## D019 SnTi3 [P63/mmc], Mg replacing Sn (MgSn), 1/6 substitution
r²SCAN results
energy of substitution: 1.83 eV

## orthorhombic PtSi, Bi replacing Pt (BiPt), 1/16 substitution
PET-OMat-S (machine-learned potential) results
energy of substitution: 4.51 eV